Calculated properties

Calculations on Lu2O2Se (P63/mmc) with r²SCAN+D3(BJ) yield a calculated widest gap near the Fermi level of 2.493 eV and a calculated gap between filled and empty levels of 2.493 eV. With B3PW91, we obtain for the point defect Te(Zn) in orthorhombic zinc silicon nitride (1 of 8 replaced) a calculated widest gap near the Fermi level of 2.674 eV and a calculated gap between filled and empty levels of 2.674 eV. Calculations on the point defect C(N) (site 5 of 6) in gallium aluminum nitride (GaAl₅N₆) (#156) (C doping level: 16.7%) with r²SCAN (remark: doubtful) yield a calculated widest gap near the Fermi level of 2.454 eV. Calculations on a neutral Ba vacancy in BaYF5 (P4/mmm) (28-atom cell) with r²SCAN yield a calculated widest gap near the Fermi level of 8.047 eV and a calculated gap between filled and empty levels of 0.000 eV. Calculations on magnesium zinc indium oxide (MgZnIn₄O₈) (#160) with HSE yield a calculated widest gap near the Fermi level of 2.860 eV and a calculated gap between filled and empty levels of 2.860 eV. Calculations on the point defect Ge(P) in Al1 As1 In1 P1 (#115) (1 of 8 replaced) with r²SCAN+rVV10 yield a calculated widest gap near the Fermi level of 1.260 eV and a calculated gap between filled and empty levels of 0.000 eV. Calculations on strontium zinc antimonide (Sr₂ZnSb₂) (#36) with HSE yield a calculated widest gap near the Fermi level of 1.023 eV and a calculated gap between filled and empty levels of 1.023 eV. Calculations on magnesium scandium chromium sulfide (MgScCrS₄) (#74) with LAK yield a calculated widest gap near the Fermi level of 1.760 eV and a calculated gap between filled and empty levels of 1.760 eV. Calculations on the point defect Ge(Cu) in delafossite copper aluminum oxide (#166) (1 of 7 replaced) with AM05 yield a calculated widest gap near the Fermi level of 1.056 eV and a calculated gap between filled and empty levels of 0.000 eV. Calculations on scandium indium aluminum nitride (ScInAlN₃) (#156) with r²SCAN yield a calculated widest gap near the Fermi level of 1.334 eV and a calculated gap between filled and empty levels of 1.334 eV. Calculations on the point defect As(S) (next to 6 Mg) in magnesium cadmium zinc sulfide (Mg₆CdZnS₈) (#123) (1 of 16 replaced) with DD-PBE0 (remark: doubtful) yield a calculated widest gap near the Fermi level of 0.308 eV, a net spin moment of the cell of 1 μB and a largest spin moment on one atom of 0.432 μB. With GGA-PBEsol, we obtain for the point defect Si(Al) (site 1 of 2) in indium aluminum nitride (In₂AlN₃) (#8) (Si doping level: 25%) a calculated widest gap near the Fermi level of 0.415 eV and a calculated gap between filled and empty levels of 0.000 eV. With GGA-PBEsol, we obtain for the point defect Cd(Sb) (site 3 of 3) in a sheet of Sb3 Sc1 Se4 Te2 (1 of 6 replaced) a calculated widest gap near the Fermi level of 1.044 eV and a calculated gap between filled and empty levels of 0.000 eV. Calculations on InGa7P6As2 (Cm) with B3LYP yield a calculated widest gap near the Fermi level of 1.831 eV and a calculated gap between filled and empty levels of 1.831 eV. With GW (G0W0 from HSE06), we obtain for the point defect Nb(V) in indium vanadate-V (1 of 4 replaced) a calculated widest gap near the Fermi level of 3.618 eV and a calculated gap between filled and empty levels of 3.618 eV. With GGA-PBEsol, we obtain for the point defect Pb(Sn) in zinc hexafluorostannate (#148) (1 of 4 replaced) a calculated widest gap near the Fermi level of 2.762 eV and a calculated gap between filled and empty levels of 2.762 eV. Calculations on Ga substituting for Ta in beta-TaNO (P21/c) (1 in 8) with HSE yield a calculated widest gap near the Fermi level of 1.018 eV, a calculated gap between filled and empty levels of 0.812 eV, a net spin moment of the cell of 2 μB and a largest spin moment on one atom of 0.587 μB. In the lab, undoped TaNO (P21/c) shows a band gap of 2.4 eV (powder, metal-loaded photocatalyst). Calculations on the point defect S(O) (3-fold site) in β-silver gallium oxide (1 of 16 replaced) with HISS yield a calculated widest gap near the Fermi level of 2.196 eV and a calculated gap between filled and empty levels of 2.196 eV. As measured, undoped AgGaO2 (β, cristobalite structure, Pna21) has a band gap of 2.18 eV. With r²SCAN0, we obtain for Ag substituting for Ca in CaMgSc4O8 (R3m) (1 in 4) (remark: doubtful) a calculated widest gap near the Fermi level of 2.925 eV. Calculations on the point defect Cd(S)⁰ in magnesium cadmium sulfide (MgCdS₂) (#115) (supercell of 32 atoms) with HSE yield a calculated widest gap near the Fermi level of 2.491 eV and a calculated gap between filled and empty levels of 0.651 eV. Calculations on K3WO3F3 (R3) with r²SCAN0 yield a calculated widest gap near the Fermi level of 7.261 eV and a calculated gap between filled and empty levels of 7.261 eV. In the lab, K3WO3F3 (phase not stated) shows a band gap of 4.3 eV (single crystal, inter-band transition energy). Calculations on Al2 As3 In4 P3 (#25) with r²SCAN+D3(BJ)+SOC yield a calculated widest gap near the Fermi level of 1.182 eV and a calculated gap between filled and empty levels of 1.182 eV. With HSE, we obtain for a neutral Mo vacancy (site 2 of 2) in MoNCl3 (P-1) (40-atom cell) a calculated widest gap near the Fermi level of 1.740 eV and a calculated gap between filled and empty levels of 1.740 eV. Calculations on SrBeAsH (P3m1) with TASK yield a calculated widest gap near the Fermi level of 2.554 eV and a calculated gap between filled and empty levels of 2.554 eV.